Formula	Case	Functional	Remark	Result
H at an interstitial site in amorphous In-Ga-Zn oxide (In:Ga:Zn = 2:2:1 at. ratio)	average over samples	HSE06 + transition-state theory with r2SCAN prefactors	a learned potential made the glass; the activation energy is too high, to judge by measurements	log10 D (cm²/s) at 100 °C, E_F at the CBM, with trapping in charge state -1 -17.5; log10 D (cm²/s) at 200 °C, E_F at the CBM, with trapping in charge state -1 -14.1; log10 D (cm²/s) at 300 °C, E_F at the CBM, with trapping in charge state -1 -11.9; log10 D (cm²/s) at 400 °C, E_F at the CBM, with trapping in charge state -1 -10.4
H at an interstitial site in amorphous In-Ga-Zn oxide (In:Ga:Zn = 1:2:1 at. ratio)	average over samples	HSE06 + transition-state theory with r2SCAN prefactors	a learned potential made the glass; the activation energy is too high, to judge by measurements	log₁₀(D / cm² s⁻¹) in charge state +1 at 100 °C -17.9; log₁₀(D / cm² s⁻¹) in charge state +1 at 200 °C -14.4; log₁₀(D / cm² s⁻¹) in charge state +1 at 300 °C -12.2; log₁₀(D / cm² s⁻¹) in charge state +1 at 400 °C -10.6
interstitially incorporated H in amorphous In–Ga–Sn–Zn–O (atomic ratio In:Ga:Sn:Zn = 2:1:1:2)	145-atom supercell, sample 6	HSE06 (relaxed in HSE06) + transition-state theory with r2SCAN prefactors	a learned potential made the glass; the activation energy is too high, to judge by measurements on In-Ga-Zn oxides	log₁₀(D / cm² s⁻¹) in charge state +1 at 100 °C -22.3; log₁₀(D / cm² s⁻¹) in charge state +1 at 200 °C -17.5; log₁₀(D / cm² s⁻¹) in charge state +1 at 300 °C -14.5; log₁₀(D / cm² s⁻¹) in charge state +1 at 400 °C -12.3
H at an interstitial site in amorphous In-Ga-Zn oxide (In:Ga:Zn = 1:3:2 at. ratio)	168-atom supercell, sample 3	r2SCAN + transition-state theory	a learned potential made the glass; the activation energy is too high, to judge by measurements	log10 D (cm²/s) at 100 °C, E_F at the CBM, with trapping in charge state -1 -22.9
H at an interstitial site in amorphous In-Ga-Zn oxide (In:Ga:Zn = 4:1:1 at. ratio)	174-atom supercell, sample 3	HISS + transition-state theory with r2SCAN prefactors	a learned potential made the glass; the activation energy is too high, to judge by measurements	log₁₀(D / cm² s⁻¹) in charge state +1 at 100 °C -18.8; log₁₀(D / cm² s⁻¹) in charge state +1 at 200 °C -15.3; log₁₀(D / cm² s⁻¹) in charge state +1 at 300 °C -13.0; log₁₀(D / cm² s⁻¹) in charge state +1 at 400 °C -11.4
oxygen vacancy in amorphous In–Ga–Zn–O (In:Ga:Zn = 2:1:2)	161-atom supercell, sample 1	DD-PBE0 + transition-state theory with r2SCAN prefactors	a learned potential made the glass; not checked against measurements; corrected for the glass's own relaxation	log₁₀(D / cm² s⁻¹) in charge state +2 at 100 °C -21.2; log₁₀(D / cm² s⁻¹) in charge state +2 at 200 °C -16.6; log₁₀(D / cm² s⁻¹) in charge state +2 at 300 °C -13.7
H at an interstitial site in amorphous In-Ga-Zn oxide (In:Ga:Zn = 1:4:1 at. ratio)	174-atom supercell, sample 2	HISS + transition-state theory with r2SCAN prefactors	a learned potential made the glass; the activation energy is too high, to judge by measurements	log₁₀(D / cm² s⁻¹) in charge state +1 at 100 °C -22.7
oxygen vacancy in amorphous In–Ga–Zn–O (In:Ga:Zn = 3:1:1)	168-atom supercell, sample 1	HISS + transition-state theory with r2SCAN prefactors	a learned potential made the glass; not checked against measurements	log₁₀(D / cm² s⁻¹) in charge state +2 at 100 °C -23.0; log₁₀(D / cm² s⁻¹) in charge state +2 at 200 °C -18.3
H at an interstitial site in amorphous In-Si-Zn oxide (In:Si:Zn = 3:1:2 at. ratio)	average over samples	HISS + transition-state theory with r2SCAN prefactors	a learned potential made the glass; the activation energy is too high, to judge by measurements on In-Ga-Zn oxides	log10 D (cm²/s) at 100 °C, E_F at the CBM, with trapping in charge state -1 -18.4; log10 D (cm²/s) at 200 °C, E_F at the CBM, with trapping in charge state -1 -14.8; log10 D (cm²/s) at 300 °C, E_F at the CBM, with trapping in charge state -1 -12.4; log10 D (cm²/s) at 400 °C, E_F at the CBM, with trapping in charge state -1 -10.8
amorphous indium magnesium oxide (In:Mg = 5:1 in atomic ratio) with interstitial hydrogen	145-atom supercell, sample 2	HSE06 + transition-state theory with r2SCAN prefactors	a learned potential made the glass; the activation energy is too high, to judge by measurements on In-Ga-Zn oxides	log₁₀(D / cm² s⁻¹) in charge state +1 at 100 °C -20.9; log₁₀(D / cm² s⁻¹) in charge state +1 at 200 °C -16.7; log₁₀(D / cm² s⁻¹) in charge state +1 at 300 °C -13.9; log₁₀(D / cm² s⁻¹) in charge state +1 at 400 °C -12.0